* Cu2ZnSnSe4 (I-42m), W substituting for Sn, 1 in 4: r²SCAN (remark: doubtful: the moment doesn't fit the electron count, so bands are partly filled on this k-mesh) net spin magnetic moment per cell 1.9 Bohr magnetons, highest spin moment of any atom 1.229 Bohr magnetons
* Cs4CdZnPb2 (No. 12), Au replacing Cd (Au_Cd), 1 out of 4: rev-vdW-DF2 (remark: doubtful: it includes the strain energy of another functional's geometry) energy of substitution 0.04 eV